First-principles data

crystal & space group & system & theory & remark & result \\
\hline
Cu2MnHfS4 & I-42m & +2% biaxial strain in the (010) plane & r2SCAN meta-GGA & - & hole mass (harmonic mean over directions) 1.372 m_e; largest spin moment on one atom 4.305 μB; energy relative to the unstrained cell 5.488 meV/atom; mean in-plane stress, positive in tension 2.185 GPa \\
Al$_2$ScInN$_4$ & P3m1, No. 156 & - & DFT (PBEsol) & - & lowest optical phonon at the zone centre (negative if imaginary) 74.26 cm⁻¹; mean electronic relative permittivity 5.980; long-wavelength refractive index (mean over directions) 2.445 \\
Ga$_2$Ag$_7$ & P$\bar{3}$m1, No. 164 & +2% uniaxial strain along [0001] & PBEsol+D3(BJ) & - & calculated band gap 0.00 eV \\
PbBaGe$_2$O$_6$ & Fm$\bar{3}$m, No. 225 & - & MACE-MPA-0 (machine-learned potential) & - & shear modulus (Hill average) 90.48 GPa; Young's modulus (Hill average) 228.2 GPa; elastic constant C11 225.9 GPa; elastic constant C12 125.5 GPa; elastic constant C44 134.1 GPa; Poisson's ratio (Hill average) 0.261 \\
Ni$_3$Pt$_2$Mn$_3$Fe$_8$ & Amm2, No. 38 & - & DFT (PBEsol) & doubtful & density of states within about 0.4 eV of the Fermi level 1.151 states/eV per atom; spin polarisation near the Fermi level -6.99 %; largest spin moment on one atom 2.731 μB \\
Ag$_{14}$NiCo & Cmmm, No. 65 & - & DFT-LDA & doubtful: it includes the strain energy of another functional's geometry & energy of formation 0.14 eV/atom \\
C$_2$H$_6$Hg$_2$O$_6$S$_2$ & C2/c, No. 15 & - & HSE06+D3(BJ) & - & calculated band gap 4.33 eV \\
BTe & Fmm2, No. 42 & +2.25% shear strain between [010] and [100] & rev-vdW-DF2 & doubtful & mean electron mass 0.30 m_e \\
SiSb & R3m, No. 160 & - & DFT-LDA & - & elastic constant C33 37.20 GPa; elastic constant C44 18.29 GPa; Poisson's ratio (Hill average) 0.241 \\
Mg2Cd2S3Se & C2 & - & DFT (PBEsol) & - & hole mass (harmonic mean over directions) 0.476 m_e; energy relative to the Amm2 order 0.177 meV/atom \\
Rh$_2$YGeP & I4mm, No. 107 & - & OFR2 & doubtful: it includes the strain energy of another functional's geometry & energy of formation -1.02 eV/atom \\
RuY$_2$LiO$_6$ & C2/m, No. 12 & at 20 GPa & DFT (PBEsol) & - & volume 9.8 Å³/atom \\
SnZr$_2$ & P4/nmm, No. 129 & - & DFT (PBEsol) & - & lowest optical phonon at the zone centre (negative if imaginary) 78.10 cm⁻¹ \\
C$_{18}$H$_{10}$Cl$_2$O$_2$Se$_2$ & P$\bar{1}$, No. 2 & - & MACE-MPA-0+D3(BJ) (machine-learned potential) & without LO-TO splitting & top optical phonon 3139 cm-1 \\
Rb4TeSSe4 & Cm & +2.4% biaxial strain in the (100) plane & r2SCAN meta-GGA & - & volume 36.1 Å³/atom \\
NiSrSO$_6$ & P312, No. 149 & +1% biaxial strain in the (0001) plane & r2SCAN meta-GGA & - & hole mass (harmonic mean over directions) 2.616 m_e; energy relative to the unstrained cell 2.120 meV/atom; mean in-plane stress, positive in tension 3.263 GPa \\